gaseous InF2Cl, name: chlorodifluoroindium by ωB97X-D3(BJ) => net atomic charge of indium in the Hirshfeld scheme 0.87 e, Hirshfeld charge on each F atom -0.34 e, net atomic charge of chlorine in the Hirshfeld scheme -0.20 e
gaseous InMeBr, name: bromo(methyl)indium by ωB97X-D3(BJ) => net atomic charge of indium in the Hirshfeld scheme 0.42 e, total Hirshfeld charge of the methyl group -0.12 e, net atomic charge of bromine in the Hirshfeld scheme -0.30 e, Hirshfeld atomic spin population of indium 0.64, methyl Hirshfeld spin population 0.25, Hirshfeld atomic spin population of bromine 0.11
gaseous InCpMe⁻, singlet, rearranged, anion of: (cyclopentadienyl)(methyl)indium by ωB97X-D3(BJ) => net atomic charge of indium in the Hirshfeld scheme 0.09 e
gaseous InCl2(OMe)⁺, doublet, cation of: dichloro(methoxo)indium by ωB97X-D3(BJ) => net atomic charge of indium in the Hirshfeld scheme 0.86 e, algebraically smallest Hirshfeld charge of an individual chlorine atom -0.10 e, most positive Cl net atomic charge by Hirshfeld partitioning -0.08 e, charge on the MeO ligand from Hirshfeld population analysis 0.31 e, Hirshfeld atomic spin population of indium 0.02, Hirshfeld atomic spin population of each Cl 0.00
gaseous InH2(OEt)⁻, doublet, anion of: ethoxodihydridoindium by ωB97X-D3(BJ) => net atomic charge of indium in the Hirshfeld scheme -0.03 e, Hirshfeld partial charge of each terminal H ligand at the In center -0.22 e, Hirshfeld charge on the ethoxy ligand -0.53 e, Hirshfeld atomic spin population of indium 0.78, minimum spin population (Hirshfeld) of a terminal hydrogen atom bound to the central indium 0.07, maximum Hirshfeld spin population (α − β) of one monoatomic hydrogen ligand on the central indium 0.08
gaseous InMe2(CH2tBu), name: dimethyl(neopentyl)indium by ωB97X-D3(BJ) => net atomic charge of indium in the Hirshfeld scheme 0.57 e, Hirshfeld fragment charge per coordinated methyl group -0.20 e, Hirshfeld charge on the neopentyl ligand -0.16 e
gaseous In(OH2)⁻, triplet, in loosely held pieces, anion of: aquaindium by ωB97X-D3(BJ) => net atomic charge of indium in the Hirshfeld scheme -0.83 e, Hirshfeld atomic spin population of indium 1.82
gaseous InCl2(OEt)⁻, doublet, anion of: dichloro(ethoxo)indium by ωB97X-D3(BJ) => net atomic charge of indium in the Hirshfeld scheme 0.31 e, Hirshfeld charge on each Cl atom -0.42 e, Hirshfeld charge on the ethoxy ligand -0.48 e, Hirshfeld atomic spin population of indium 0.72, Hirshfeld atomic spin population of each Cl 0.11, Hirshfeld spin population ρ_s(OEt) 0.09
gaseous InMe2Et⁻, doublet, anion of: ethyldimethylindium by ωB97X-D3(BJ) => net atomic charge of indium in the Hirshfeld scheme 0.09 e, Hirshfeld fragment charge per coordinated methyl group -0.36 e, q_Hirshfeld(Et) -0.37 e, Hirshfeld atomic spin population of indium 0.75, Hirshfeld spin population on each methyl ligand 0.08, ethyl ligand spin population from Hirshfeld analysis 0.09
gaseous In(CF3)3⁺, doublet, cation of: tris(trifluoromethyl)indium by ωB97X-D3(BJ) => net atomic charge of indium in the Hirshfeld scheme 0.74 e, least positive Hirshfeld charge on one trifluoromethyl ligand 0.00 e, most positive Hirshfeld charge on one trifluoromethyl ligand 0.26 e, Hirshfeld atomic spin population of indium 0.12, lowest Hirshfeld spin population on one trifluoromethyl ligand 0.04, highest Hirshfeld spin population on one trifluoromethyl ligand 0.80
gaseous InBr3(NHMe2)⁻, doublet, anion of: tribromo(dimethylamine)indium by ωB97X-D3(BJ) => net atomic charge of indium in the Hirshfeld scheme 0.25 e, algebraically smallest Hirshfeld charge of an individual bromine atom -0.43 e, most positive Br net atomic charge by Hirshfeld partitioning -0.41 e, Hirshfeld charge on the dimethylamine ligand 0.03 e, Hirshfeld atomic spin population of indium 0.54, lowest Hirshfeld spin population on a single Br atom 0.12
gaseous InCl(OMe)⁺, singlet, cation of: chloro(methoxo)indium by ωB97X-D3(BJ) => net atomic charge of indium in the Hirshfeld scheme 1.08 e, net atomic charge of chlorine in the Hirshfeld scheme -0.03 e, charge on the MeO ligand from Hirshfeld population analysis -0.06 e